First-principles data

According to DFT-LDA, the (001) surface of Ni3Si4 in C2/m (17.9 Å film) has a work function φ of 4.68 eV.